Computed values

Ti2NbAl3 (space group P-3m1), (10-10) surface, 7.8 Å film by DFT-r2SCAN → E_surf 2.0 J/m^2
Al4 Cu3 Mn1(110) slab (space group P4/mmm), 10.3 Å thick layer by SevenNet-l3i5 (machine-learned potential) → E_surf 1.3 J/m^2